Simulation summary

Task: estimate the r²SCAN result for Cs6Rb2HfSnO8 [P1].
Answer: V/N 25 Å³/atom

Task: estimate the r²SCAN result for MgZnSiO4 [Pnma].
Answer: static dielectric constant 9

Task: estimate the r²SCAN result for Tc3O8 [Cmmm].
Answer: V/N 13 Å³/atom

Q: What does G0W0 from r²SCAN (with r²SCAN's spin-orbit coupling added) give for Ga2GeTe [Pmc21]?
A: The computed minimum direct band gap (G0W0+SOC) is 1.03 eV and the computed offset of the smallest direct gap above the band gap in G0W0 with SOC is 0.16 eV.